{"formula": "In2Ga2SiO8", "sg": "C2/m", "xc": "PBE", "directional harmonic mean hole mass ⟨1/mh*⟩⁻¹ [m₀]": 3.876}
{"formula": "Mn9InGa2", "sg": "P-62m, hexagonal", "case": "+1% biaxial strain in the (0001) plane", "xc": "PBEsol", "remark": "doubtful", "net spin moment [μB per atom]": 0.33}